Ti₂GeO₆ [#87] | DFT-r2SCAN | net moment: 0.00 μB per atom
Cs4Te3Se [Cmmm] | r²SCAN+rVV10 | bulk modulus: 15 GPa
La₂Re₂O [#227], (111) slab | DFT-r2SCAN | surface energy: 1.16 J/m²
Cu₄Mg₄NiO₉ [#8] | DFT-HSE06 | net moment: 0.00 μB per atom
cubic NiP₂ [#205], H interstitial | DFT-r2SCAN | binding energy of one added H atom: -0.98 eV | volume that one added H atom takes up: 5.8 Å³
Zr3Pd4P3 [Pnma], (101) surface | DFT-r2SCAN | surface energy: 1.77 J/m²
MoRe₂C [#164] | revTPSS | energy of formation: -0.02 eV per atom
Ti3GeO8 [C222] | DFT-r2SCAN | energy of formation: -2.92 eV per atom
NbMo₂O₆ [#136], (110) slab | DFT-r2SCAN | ionization potential: 5.23 eV
CuGe₂N₃ [#36] | r²SCAN+rVV10 | net moment: 0.00 μB per atom
BaCu₂GeSe₄ [#152] | DFT-r2SCAN | shear modulus: 27 GPa | Young's modulus: 68 GPa
GdMg11Si12O35N [Pm] | DFT-HSE06 | theoretical band gap: 5.40 eV
Nd(OH)3 [P63/m] | DFT-HSE06 (remark: 4f levels left out) | theoretical least direct gap: 5.43 eV
MgAl₂O₄ [#156] | DFT-r2SCAN | shear modulus: 105 GPa | Young's modulus: 267 GPa [lab value: MgAl2O4 (cubic, Fd-3m): Young's modulus = 271 GPa (polycrystal, 293 K); MgAl2O4 (spinel, Fd-3m): shear modulus = 110 GPa (298 K)]
ThAs2 [Pnma], (210) surface | DFT-r2SCAN (remark: on (210), with the saddle 0.21 eV below the gas) | barrier to splitting gaseous NH3 in r2SCAN: 0.00 eV
Bi₁₁MnO₁₁(SO₃)₆F [#1] | DFT-r2SCAN (remark: the magnetic order is undecided) | net moment: 0.10 μB per atom